r²SCAN run on amorphous In-Ga-Zn oxide (In:Ga:Zn = 10:1:1), In atom (bonded to 6 O; 3.96 Å from the defect) at an O vacancy holding one H (charge -1; as H on metal; the missing O was bonded to 2 In and 1 Ga; nearest metals Ga at 2.0 Å, In at 2.7 Å, In at 3.0 Å, In at 3.1 Å and In at 3.4 Å) (remark: not checked against measurements; a learned potential made the glass; it may ionize in a larger cell; metals trap two of the electrons, and in HSE06 such forms are almost never as stable as charge +1; includes a lasting rearrangement of the glass; without the cell's charged background, about 0.2 eV higher per unit of positive charge; with the core hole its sign may differ) finished: initial-state In 1s core-level binding energy shift relative to the In average in the defect-free film = -0.04 eV, initial-state In 1s core-level binding energy shift relative to the same atom in the defect-free structure = 0.10 eV